DFT results

crystal, space group, theory, computed band gap [eV]
C8H14O8, P-1, HSE, 6.83
AgGe2As3, Cc, HSE, 0.00